DFT results

With RPA+ on r2SCAN's orbitals, we obtain for interstitial N (N_i) diffusion in aluminum arsenide (AlAs) (-1 charge state) a migration barrier in all three dimensions of 1.58 eV.
With r2SCAN, we obtain for interstitial Na (Na_i) diffusion in bixbyite yttrium oxide (+1 charge state) an energy barrier for three-dimensional migration of 1.11 eV.
With HSE06, we obtain for V_O-mediated S_O diffusion in garnet YAG (neutral) (remark: At the highest saddle the closed shell isn't the lowest electronic state) a migration energy along [1 -1 -1] of 3.64 eV and a highest transition state energy for dopant hopping of 3.04 eV.
Calculations on interstitial Si (Si_i) diffusion in rutile germanium dioxide (+2 charge state) with r2SCAN (remark: At the lowest form or the saddle a carrier is only weakly bound, and spreads over much of the supercell) yield a migration energy along [0 0 1] of 1.77 eV and an upper bound for the barrier height of long-range 3-D migration of 1.92 eV.
With RPA+ on r2SCAN's orbitals, we obtain for interstitial S (S_i) diffusion in ordered zinc-blende InGaAs2 (neutral) a diffusion barrier in the (0 0 1) plane of 0.89 eV.
Calculations on Ag migration by the interstitial mechanism in HfO2 (polar orthorhombic, charge +1) with CCSD(T) embedded in RPA+ (remark: this method missed its lab check) yield a migration energy along the [0 0 1] direction of 1.30 eV.
Calculations on O vacancy migration in Ba3V2O7 (No. 139) (ion charge: -2, path: the easiest) with r2SCAN+U on a learned potential's paths yield an activation barrier for hopping of 0.82 eV.
Calculations on interstitial Ca (Ca_i) diffusion in gallium nitride (GaN) (+2 charge state) with r2SCAN yield a migration energy in the (0 0 1) plane of 1.31 eV and an upper bound for the barrier height of long-range 3-D migration of 1.91 eV.
With HSE06, we obtain for interstitial Zn (Zn_i) diffusion in monoclinic zirconia (+2 charge state) (remark: this method missed its lab check) a diffusion barrier in the (1 0 0) plane of 2.07 eV.
With RPA+ on HSE06's orbitals, we obtain for V_Zn-mediated Al_Zn diffusion in zinc telluride (ZnTe) (-1 charge state) (remark: this method missed its lab check) a migration barrier in all three dimensions of 1.51 eV.
With r2SCAN on a learned potential's paths, we obtain for Ba vacancy migration in orthorhombic barium disilicide (path: the easiest) an activation barrier for hopping of 1.18 eV.
Calculations on Cu vacancy migration in MnCu7 (No. 225) (path: the easiest) with r2SCAN on a learned potential's paths yield an activation barrier for hopping of 0.75 eV.
With r2SCAN, we obtain for V_Pt-mediated Cr_Pt diffusion in platinum (Pt) (remark: In r2SCAN the guest polarises the host, so that the supercell has 14 Bohr magnetons at the lowest form, and 8 at the saddle) an energy barrier for three-dimensional migration of 1.28 eV, a highest transition state energy for dopant hopping of 1.12 eV, an activation energy of diffusion of 1.82 eV, a formation energy ΔEf per vacancy of 0.58 eV and a dopant–vacancy binding energy (positive for a bound pair) of 0.04 eV.
Calculations on Cl migration by the vacancy mechanism in SnO2 (rutile, on O's site, paired with a vacancy of O, charge +1) with r2SCAN (remark: The lowest form has the vacancy as far from the guest as the definition allows, so they may repel, and be kept together only by the definition; this method missed its lab check) yield a migration energy along the [0 0 1] direction of 3.62 eV.
Calculations on interstitial Pt (Pt_i) diffusion in zircon-type hafnium silicate (neutral) with r2SCAN yield a migration energy along [0 0 1] of 0.80 eV and an upper bound for the barrier height of long-range 3-D migration of 2.74 eV.
With r2SCAN on a learned potential's paths, we obtain for Zn vacancy migration in SrZn2 (No. 74) (path: the easiest) an activation barrier for hopping of 0.72 eV.
Calculations on Al migration by the interstitial mechanism in Si2N2O (orthorhombic, charge +3) with CCSD(T) embedded in RPA+ (remark: this method missed its lab check) yield a migration energy along the [0 0 1] direction of 0.81 eV.
With RPA+ on r2SCAN's orbitals, we obtain for interstitial Mn (Mn_i) diffusion in anatase titanium dioxide (+3 charge state, unpaired electrons: 4) (remark: this method missed its lab check) a migration barrier in all three dimensions of 0.99 eV.
Calculations on interstitial P (P_i) diffusion in β-gallium oxide (+5 charge state) with r2SCAN (remark: In r2SCAN a form with the displaced host atom further from the guest, or the host further rearranged, lies up to 0.2 eV below the lowest compact form; this method missed its lab check) yield a migration energy along the [0 1 0] direction of 2.39 eV.
Calculations on interstitial Ca (Ca_i) diffusion in rhombohedral lanthanum aluminate (+2 charge state) with r2SCAN yield a migration energy along [1 2 -1] of 1.27 eV and an upper bound for the barrier height of long-range 3-D migration of 1.32 eV.
Calculations on V_O-mediated N_O diffusion in zinc oxide (ZnO) (+1 charge state) with HSE06 yield a migration energy in the (0 0 1) plane of 1.58 eV and a highest transition state energy for dopant hopping of 1.18 eV.
With HSE06, we obtain for Mn migration by the interstitial mechanism in ZrSiO4 (I41/amd) (zircon-type, charge +3, unpaired electrons: 4) a migration energy along [0 0 1] of 0.74 eV.
Calculations on V_Al-mediated Sn_Al diffusion in corundum alumina (-2 charge state) with HSE06 (remark: 1 of the search's elastic bands or relaxations gave no result, which could hide a lower path) yield a migration energy in the (0 0 1) plane of 2.36 eV and a highest transition state energy for dopant hopping of 1.95 eV.
Calculations on interstitial Cu (Cu_i) diffusion in diamond-cubic carbon (neutral, unpaired electrons: 1) with r2SCAN yield an energy barrier for three-dimensional migration of 0.24 eV.